DFT results

1. a-GeSe, reaction Ge-Ge + CH3OH → Ge-OCH3 + H-Ge of one molecule with one Ge-Ge bond, at one 2.52 Å Ge–Ge bond chosen for both a low-energy transition state and a low-energy product, with the attacked Ge bonded to 3 Se and 1 Ge and the leaving Ge bonded to 2 Se and 2 Ge at 96°, 102° and 140° to the bond: r2SCAN+rVV10 (remark: not checked against measurements; a learned potential made the glass) pre-reactive complex energy relative to the separated reactants (free molecule and empty glass) -0.04 eV
2. Si28B6P4O75 glass (a borophosphosilicate with Si, B and P in the atomic proportions 14:3:2), reaction B-O + CH3OH → B-OCH3 + H-O of one molecule with one B-O bond, for one 1.37 Å B–O bond chosen for a low-energy transition state, attacked B bonded to 3 O, leaving O bonded to 1 B and 1 Si with a bond angle of 125°: r2SCAN+rVV10 (remark: not checked against measurements; the glass is a bond-switching model) pre-reactive complex energy relative to the separated reactants (free molecule and empty glass) -0.68 eV